Computed values

At the r2SCAN-D4//ωB97X-D3(BJ) level, the electron-attachment-induced fragmentation of vapor-phase CF4 into CF3⁻ and neutral F (remark: not checked against measurements) shows a thermochemical threshold energy at 0 K of 3.89 eV. According to rev-vdW-DF2, the reaction Ta(CH3)3Cl2* → Ta(CH3)2Cl2* + CH3* on Al-terminated Al3Ta(110) (remark: this method puts whole depositions too far uphill; an adsorbed state has a lower form, perhaps behind a barrier) has a reaction energy (each species adsorbed separately) of -1.88 eV. According to non-spin-polarized r2SCAN+rVV10//rev-vdW-DF2 in VASP, SiFI3* → SiFI2* + I* on the (111) surface of NiSi (remark: the same calculation in rev-vdW-DF2 missed its lab check; these minima needn't be the lowest) has a forward barrier from the local minimum just before the transition state of 0.151 eV and a reverse barrier from the local minimum just after the transition state of 1.735 eV. According to ωB97M-V/SMD//B3LYP-D4, the aqueous cleavage of the Ge-Si bond of GeH2(SiH3)-SiH3 (a cluster model of SiGe) by OH⁻ (3 further explicit waters, etchant at 1 mol/L, direct path with no adduct) (remark: this method missed its lab check) has an electronic energy of the reactant complex relative to the separated reactants of -22.3 kJ/mol, an electronic energy of the intermediate relative to the separated reactants (with the bond broken and a new group on the center) of 50.9 kJ/mol, an electronic energy of the second transition state relative to the separated reactants (H transfer) of 73.5 kJ/mol and an electronic energy of the product complex relative to the separated reactants of -19.7 kJ/mol. According to DD-PBE0, the N-for-O substitution in amorphous Ga-Zn oxide with 1 Ga to every 1 Zn (site: O, original coordination: 2 Ga (1.83, 1.84 Å) + 1 Zn (1.98 Å), Fermi level: CBM, reference states: ½N2 and ½O2) (remark: a learned potential made the glass; not checked against measurements, and a related check on crystals missed; a single hole may be bound too weakly; one site in one model) has a formation energy (charge 0) of 4.53 eV. At the PBE0-D3(BJ)/SMD//B3LYP-D4 level, the formation of H2O and Si(OH)3(GeH3) from H2O2 and SiH(OH)2(GeH3) in aqueous solution (un-ionized molecules at 1 M in pure water, without explicit solvation) (remark: checked against only a few measurements) shows a Gibbs energy of reaction at 25 °C of -441.3 kJ/mol. At the rev-vdW-DF2//r2SCAN+rVV10 level, the reaction O(surface) + 2 HCl(g) → 2 Cl(surface) + H2O(g) on initially clean a-HfO2 after O → 2 Cl exchange at 0.8 O sites per nm² (1.20 nm² surface cell) (remark: not checked against measurements; one patch of a glass that a learned potential made) shows a mean reaction energy (from zero up to this coverage) of -2.51 eV. According to optB88-vdW//rev-vdW-DF2, cyclo[C(C)CCHCHCH](ads) → CCHCHCHCC(ads) on Rh(111) (remark: the same calculation in rev-vdW-DF2 missed its lab check) has an activation barrier from the adsorbed reactant of 0.71 eV.